Simulation summary

We ran GGA-PBEsol on diffusive transport of zinc in the bulk of ruthenium (remark: the same calculation in r2SCAN missed its lab check) and found that its energy barrier for migration of the pair formed by Zn on a Ru site and a Ru vacancy is 2.23 eV.